First-principles data

According to r2SCAN+rVV10, the reaction Al-O + NH3 → Al-NH2 + H-O of one molecule with one Al-O bond in amorphous Al3O3N (at one 1.98 Å bond picked for a low transition state, with the attacked Al bonded to 4 O and 1 N, and the leaving O to 3 Al at angles of 89° and 138° to the bond) (remark: barely checked against measurements; a learned potential made the glass; other bonds change too; probably about 0.2 eV too low, to judge by coupled cluster on molecules; the search is unsure in glasses with a metal; the attacked bond doesn't fully break; a higher saddle may lie on the way) has an E(TS) − E(free molecule) − E(empty glass) of 0.99 eV.